Mg2Zn4Se4STe (Cm); MACE-MPA-0 (machine-learned potential); mean atomic volume 25.3 Å³ per atom